DFT results

According to PET-MAD-S 1.6 (machine-learned potential), AgRa₂ReS₄O₂ in I4/mmm, #139 has a volume per atom of 22.5 Å^3/atom.
According to r²SCAN, the Nb₅Pd₄Au(110) surface in P4/mmm, #123 (5.9 Å thick film) has a mean nearest-neighbor separation of 2.740 angstrom, a slab thickness between the outermost nuclei of 4.057 angstrom and a minimum interatomic distance of 2.699 angstrom.